Calculated properties

r2SCAN-D4//PBE0-D3(BJ) run on gas-phase reaction [Y(iPr)3]2 → 2 Y(iPr)3 (remark: not checked against measurements) finished: Δ_dissH(298 K) = 187.1 kJ/mol
ωB97M(2)//PBE0-D3(BJ) run on the gas-phase reaction Ru2O2F8 → 2 RuOF4 (remark: not checked against measurements) finished: enthalpy change of dissociation at 298 K = 24.3 kJ/mol
CCSD(T)//PBE0-D3(BJ) run on gas-phase reaction [Zn(NMe2)2]2 → 2 Zn(NMe2)2 (remark: not checked against measurements) finished: Δ_dissH(298 K) = 171.1 kJ/mol
r2SCAN-D4//PBE0-D3(BJ) run on the gas-phase reaction [Pb(OEt)2]2 → 2 Pb(OEt)2 (remark: not checked against measurements) finished: Δ_dissH(298 K) = 170.0 kJ/mol
PBE0-D3(BJ) run on gas-phase reaction [BH2(NMe2)]2 → 2 BH2(NMe2) (remark: not checked against measurements) finished: Δ_dissH(298 K) = 86.4 kJ/mol, entropy change of the reaction at 298 K and 1 bar = 199 J/(mol K)
CCSD(T)//PBE0-D3(BJ) run on gas-phase reaction [BMe2(OH)]2 → 2 BMe2(OH) (remark: not checked against measurements; the dimer is a loose pair) finished: Δ_dissH(298 K) = 20.4 kJ/mol
ωB97M(2)//PBE0-D3(BJ) run on gas-phase reaction [ZrPh4]2 → 2 ZrPh4 (remark: not checked against measurements) finished: Δ_dissH(298 K) = 117.3 kJ/mol
CCSD(T)//PBE0-D3(BJ) run on gas-phase reaction [CdH2]2 → 2 CdH2 (remark: not checked against measurements; the dimer is a loose pair) finished: Δ_dissH(298 K) = 23.3 kJ/mol
r2SCAN+rVV10//PBE0-D3(BJ) run on gas-phase reaction Mo2O2F8 → 2 MoOF4 (remark: not checked against measurements) finished: enthalpy change of dissociation at 298 K = 59.6 kJ/mol
CCSD(T)//PBE0-D3(BJ) run on the gas-phase reaction [ZnMe(OAc)]2 → 2 ZnMe(OAc) (remark: not checked against measurements) finished: Δ_dissH(298 K) = 90.7 kJ/mol
CCSD(T)//PBE0-D3(BJ) run on gas-phase reaction Mo2O2Cl6 → 2 MoOCl3 (remark: not checked against measurements; a ground state's spin is unsure) finished: enthalpy change of dissociation at 298 K = 121.3 kJ/mol
ωB97M(2)//PBE0-D3(BJ) run on gas-phase reaction [In(SH)3]2 → 2 In(SH)3 (remark: not checked against measurements) finished: Δ_dissH(298 K) = 117.3 kJ/mol
CCSD(T)//PBE0-D3(BJ) run on gas-phase reaction [YCl3]2 → 2 YCl3 (remark: not checked against measurements) finished: Δ_dissH(298 K) = 218.6 kJ/mol
ωB97M-V//PBE0-D3(BJ) run on gas-phase reaction [In(NCO)3]2 → 2 In(NCO)3 (remark: not checked against measurements) finished: Δ_dissH(298 K) = 173.4 kJ/mol, ΔrG (298 K, 1 bar) = 121 kJ/mol, ΔrG (500 K, 1 bar) = 83 kJ/mol, ΔrG (700 K, 1 bar) = 46 kJ/mol
ωB97M-V//PBE0-D3(BJ) run on the gas-phase reaction [Be(OiPr)2]2 → 2 Be(OiPr)2 (remark: not checked against measurements) finished: Δ_dissH(298 K) = 242.4 kJ/mol, ΔrG (298 K, 1 bar) = 171 kJ/mol, ΔrG (500 K, 1 bar) = 121 kJ/mol, ΔrG (700 K, 1 bar) = 72 kJ/mol